r2SCAN + spin-orbit coupling run on Yb₂CdSb₂ (space group Cmc2₁, #36), hole transport (remark: The undoped crystal's own electrons and holes change the coefficient by 10 μV/K or more up to 10²¹ per cm³ at 300 K, up to 10²¹ at 600 K and up to 10²¹ at 900 K, and the second set's often at heavier doping and lower temperature too. Those values, of which some even have their sign reversed, hang on the overlap, and on giving electrons and holes the same relaxation time. r2SCAN can close a real gap. HSE06 gives these bands no gap; The holes are so heavy that they may hop rather than move in bands, which the calculation assumes) finished: Seebeck coefficient (1e+18 cm⁻³ doping, 300 K) = -66 uV/K, Seebeck coefficient (1e+19 cm⁻³ doping, 300 K) = -66 uV/K, Seebeck coefficient (1e+20 cm⁻³ doping, 300 K) = -67 uV/K, Seebeck coefficient (1e+21 cm⁻³ doping, 300 K) = -73 uV/K
DFT (r2SCAN) run on zavaritskite (BiOF) finished: root-mean-square displacement of Bi along one axis at 298 K = 0.085 Å, root-mean-square displacement of O along one axis at 298 K = 0.093 Å, root-mean-square displacement of F along one axis at 298 K = 0.132 Å
DFT (r2SCAN) run on Sm2Ta2O7Cl2 (space group C2/m), at 600 K finished: ω at 50% κph accumulation = 68 1/cm, ω at 90% κph accumulation = 306 1/cm
r2SCAN and r2SCAN+rVV10 run on ZrGeTe₄ (space group Cmc2₁, #36) finished: maximum polar LO phonon wavenumber = 240 1/cm
DFT (r2SCAN) run on W₃Mo (space group P4/mmm, #123) finished: phonon cutoff frequency = 271 1/cm, first moment of the normalized phonon density of states = 173 1/cm, Debye temperature from the mean lattice vibrational frequency = 332 K, max. phononic bandgap width = 0 1/cm, zero-point energy correction = 32.2 meV/atom, cv at 298 K = 0.145 J g⁻¹ K⁻¹
HSE06 + spin-orbit coupling run on InCl (space group Cmcm, #63), hole transport finished: maximum power factor divided by relaxation time at 300 K = 7.8 ×10¹⁰ W/(m K² s), maximum power factor divided by relaxation time at 600 K = 17 ×10¹⁰ W/(m K² s), maximum power factor divided by relaxation time at 900 K = 25 ×10¹⁰ W/(m K² s)
r2SCAN + spin-orbit coupling run on Sc₂P₃N₇ (space group P-42₁m, #113), electrons as charge carriers finished: Seebeck coefficient (1e+18 cm⁻³ doping, 900 K) = -676 uV/K, Seebeck coefficient (1e+19 cm⁻³ doping, 900 K) = -478 uV/K, Seebeck coefficient (1e+20 cm⁻³ doping, 900 K) = -284 uV/K, Seebeck coefficient (1e+21 cm⁻³ doping, 900 K) = -112 uV/K
r2SCAN+rVV10 run on Ba3InSe4Br (space group I4/mcm) finished: first moment of the normalized barium partial phonon density of states = 78 1/cm, first moment of the normalized indium partial phonon density of states = 136 1/cm, first moment of the normalized selenium partial phonon density of states = 118 1/cm, first moment of the normalized bromine partial phonon density of states = 94 1/cm